{"formula": "cubic rubidium hexaiodotellurate(IV)", "xc": "r2SCAN+rVV10", "energy above hull [meV/atom]": 11, "cohesive energy [eV/atom]": 2.31, "density [g/cm³]": 4.54, "formation energy with spin-orbit coupling [eV/atom]": -0.863}